Calculations on NaBa2SrCaB3N6 in C2/m with HSE06 yield a computed direct band gap of 3.72 eV, a computed electronic band gap E_g with SOC included of 3.40 eV, a crystallographic density D_x of 3.98 g/cc and an energy relative to competing phases of 14 meV atom⁻¹. Calculations on InSbSe3 in R-3 with r²SCAN+rVV10 yield a crystallographic density D_x of 5.77 g/cc, an energy relative to competing phases of 99 meV atom⁻¹ and a cohesive energy E_c of 3.10 eV/atom. Measurements on InSbSe3 (α, orthorhombic) find a density of 6.07 g/cm³. With r2SCAN, we obtain for MoBe2 in Fd-3m a v_F (rms) of 5.51 10⁵ m/s, an ω_p,a of 3.35 eV, a Drude plasma frequency for E ∥ b of 3.35 eV and an intraband plasma frequency for c-axis polarisation of 3.35 eV. With r2SCAN, we obtain for YAgCdF6(10-11) in P-6 (remark: may be polar) a γ_surf of 0.74 J m-2. With r2SCAN, we obtain for Mg35P in P-6m2 a crystallographic density D_x of 1.84 g/cc, an energy relative to competing phases of 60 meV atom⁻¹, a cohesive energy E_c of 1.76 eV/atom and a D(E_F) of 0.40 per eV per atom. With r2SCAN, we obtain for ReIr in Pmma a crystallographic density D_x of 22.00 g/cc, an energy relative to competing phases of -70 meV atom⁻¹, a cohesive energy E_c of 7.56 eV/atom and a D(E_F) of 0.45 per eV per atom. Calculations on Lu16Ti15SbO56 in R-3m with HSE06 yield a computed band gap of 1.63 eV. With r²SCANh, we obtain for Ag15AuB16O32 in P1 an E_form of -1.64 eV/atom. Calculations on the (21-30) surface of Ni3Sn in P63/mmc (no spin) with r2SCAN yield a WF of 4.35 eV. With r2SCAN, we obtain for MnGe2 in I4/mcm a crystallographic density D_x of 7.30 g/cc, an energy relative to competing phases of 172 meV atom⁻¹, a cohesive energy E_c of 3.59 eV/atom and a D(E_F) of 0.46 per eV per atom. With r2SCAN, we obtain for WMoTeSe3(01-13) in P3m1 (remark: may be polar) a γ_surf of 0.76 J m-2. Calculations on PtTi4O10 in I4_1/a with r2SCAN yield a rigidity modulus of 62 GPa and a Young's modulus of 168 GPa. With r2SCAN, we obtain for Sr2Ag5Zn5 in Pmmm a net spin moment of 0.00 μB per atom. Calculations on SrCoAs in P2_13 with r2SCAN yield a rigidity modulus of 19 GPa and a Young's modulus of 50 GPa. Calculations on Mg26GeSe27 in F-43m with HSEsol yield a computed electronic band gap E_g with SOC included of 1.91 eV, a crystallographic density D_x of 3.35 g/cc and an energy relative to competing phases of 50 meV atom⁻¹. With r²SCAN+rVV10, we obtain for CsSc4O2N3 in R-3m a rigidity modulus of 100 GPa and a Young's modulus of 247 GPa. With r2SCAN, we obtain for MnRu3(10-13) in P6_3/mmc a γ_surf of 2.73 J m-2. Calculations on BaSrZrNbO6 in R-3 with r2SCAN yield an E_form of -3.25 eV/atom. Calculations on KY3H4F6 in Fm-3m with HSE06 yield a net spin moment of 0.00 μB per atom. With r2SCAN, we obtain for Nd2Te3O12 in C2/c a rigidity modulus of 60 GPa and a Young's modulus of 146 GPa. With r²SCAN+rVV10, we obtain for Mg2Cd5Zn2S9 in C2 an E_form of -1.01 eV/atom. Calculations on Cu3Zn2SbO6 in C2/m with evGW0 yield a computed band gap of 1.96 eV. With BEEF-vdW, we obtain for Tm2ZrNi2 in P-1 (remark: 4f moments left out) a net spin moment of 0.00 μB per atom. With HSE06, we obtain for NaLa2TaO6 in P2_1/c a computed direct band gap of 5.91 eV, a computed electronic band gap E_g with SOC included of 5.73 eV, a crystallographic density D_x of 6.89 g/cc and an energy relative to competing phases of -2 meV atom⁻¹. With r2SCAN, we obtain for BaNb2O6(120) in P4 (remark: may be polar) a γ_surf of 1.04 J m-2. With r²SCAN+rVV10, we obtain for Cs2Sr2Ta3O10 in I4/mmm a bulk modulus B_0 of 99 GPa. Calculations on Co4AgSb12 in Im-3 with LDA yield a rigidity modulus of 55 GPa and a Young's modulus of 140 GPa. Calculations on tetragonal Cr2B(103) (no spin) with r2SCAN yield a γ_surf of 3.93 J m-2. Calculations on MgCd3S4 in Cmcm with r²SCAN+rVV10 yield an E_form of -0.96 eV/atom. With r²SCAN+rVV10, we obtain for K6Na6C28H9 in P3 a crystallographic density D_x of 1.88 g/cc, an energy relative to competing phases of 45 meV atom⁻¹, a cohesive energy E_c of 5.18 eV/atom and a D(E_F) of 0.14 per eV per atom. With r2SCAN, we obtain for Sm2HfN3(10-12) in P-3m1 a r2SCAN molecular adsorption energy of NH3 of -0.76 eV. With r2SCAN, we obtain for Ru2B(20-21) in P6_3/mmc a WF of 4.91 eV.